We ran HISS on Ta₂WFe (P4/mmm) (without spin polarization) and found that its density of states within about 0.4 eV of the Fermi energy is 0.244 states/eV per atom.
We ran DFT (r2SCAN) on ordered Sn₀.₃Ge₀.₇ (I-4m2) and found that its unit cell dimension a is 4.198 Å, its unit-cell parameter c is 29.93 Å, its density is 5.444 g/cm^3 and its average distance from each atom to its closest neighbor is 2.556 Å.